{"compound": "Ti2VMoC4", "space_group": "P2/m", "method": "r2SCAN", "volume per atom [Å³ per atom]": 9.8}
{"compound": "Zr4P3N", "space_group": "Pm-3m", "method": "PET-OMAD-S (machine-learned potential)", "remark": "doubtful: the cell and its end members may not have kept one structure", "energy of mixing ΔE_mix (reference states: ZrP and ZrN, both in space group Fm-3m) [meV per atom]": 230.2}
{"compound": "BaSiP2O8", "space_group": "C2/m", "method": "r2SCAN", "calculated minimum direct energy gap [eV]": 6.280}
{"compound": "MnNiCu2", "space_group": "I4/mmm", "method": "LDA", "N(E) within ~0.2 eV of EF [states/eV per atom]": 0.489, "mean carrier speed at the Fermi energy [10⁵ m/s]": 4.667, "spin polarisation near the Fermi level [%]": -5.59, "largest on-site spin moment [Bohr magnetons]": 3.287}
{"compound": "La2Ru4ZnSn3", "space_group": "P-4m2", "system": "on the lattice of La2Ru4ZnGe3", "method": "MS1", "N(E) within ~0.2 eV of EF [states/eV per atom]": 0.437}
{"compound": "La6As3P", "space_group": "Cm", "system": "ε_[100] = +1.5%, uniaxial", "method": "SevenNet-0 (machine-learned potential)", "energy relative to the unstrained structure [meV per atom]": 0.670, "σ (uniaxial, tension positive) [GPa]": 0.459}
{"compound": "NiPt3Co4", "space_group": "C222", "method": "HSE06", "remark": "doubtful: the cell isn't fully relaxed", "calculated band gap Eg [eV]": 0.00}
{"compound": "AgSeF6", "space_group": "Fm-3m", "method": "MS1", "volume per atom [Å³ per atom]": 18.0}